Simulation summary

Formula & System & Functional & Wiberg bond order of the Hf–O(carboxyl) bond & Hf–hydroxido Wiberg BO & Lowest Hf–H2O bond order (Wiberg) & Largest Hf–O(water) Wiberg bond index \\
\hline
aqueous species Hf(C$_{2}$H$_{3}$O$_{2}$)(OH)(H$_{2}$O)$_{4}$²⁺ & pentagonal bipyramidal, singlet, ligand bound by 2 carboxyl O; ligand, in any protonation state: acetate & ωB97M-V/SMD//B3LYP-D4 with no outer waters & 0.42 & 1.11 & 0.35 & 0.41 \\